Calculated properties

formula	case	method	remark	reacting H-C distance at the transition state [Å]	reacting Hf-O distance at the transition state [Å]	reacting O-H distance at the transition state [Å]	reacting Hf-C distance at the transition state [Å]
amorphous SiO2 surface bearing 4.1 OH groups per nm²	reaction O-H* + Hf(MeCp)2Me2 → O-Hf(MeCp)2Me* + CH4 (Hf(MeCp)2Me2 = dimethylbis(methylcyclopentadienyl)hafnium) at a full inhibitor layer of acetic acid (bound by AcOH + OH* → C2H3O2* + H2O; 3.4 per nm²), 1.45 nm² supercell	r2SCAN+rVV10	one patch of a glass that a learned potential made; the slab has a lower form	1.42	3.90	1.22	2.44